First-principles data

At the r2SCAN+rVV10 level, SnBa4P4 (space group P-43n) shows a formation energy of -1.1 eV per atom. At the r2SCAN, from the Fermi surface level, TiAl9Cu5S20 (space group R-3m) shows a mean plasma frequency of 2.13 eV.